Calculated properties

Calculations on Pr2Rh2Cu (Cmce) with time-dependent r2SCAN yield a main EELS peak energy (TDDFT) of 30.7 eV.
Calculations on DyRh2Si2 (P4/nmm) with time-dependent r2SCAN yield a main EELS peak energy (TDDFT) of 20.0 eV.
With time-dependent r2SCAN, we obtain for GeMoO4 (C2/m, #12) a main EELS peak energy (TDDFT) of 26.6 eV.
Calculations on CuCoS4 (P2_1/c, #14) with time-dependent r2SCAN yield a main EELS peak energy (TDDFT) of 23.0 eV.
With time-dependent r2SCAN, we obtain for V2Si2O7 (P-1, #2) a main EELS peak energy (TDDFT) of 26.2 eV.
Calculations on GaCr4S8 (F-43m, #216) with time-dependent r2SCAN yield a main EELS peak energy (TDDFT) of 21.7 eV.
Calculations on V5GaC2 (Immm, #71) with time-dependent r2SCAN yield a main EELS peak energy (TDDFT) of 22.8 eV.
Calculations on Ba3RuO6 (P2_1/c, #14) with time-dependent r2SCAN yield a main EELS peak energy (TDDFT) of 28.3 eV.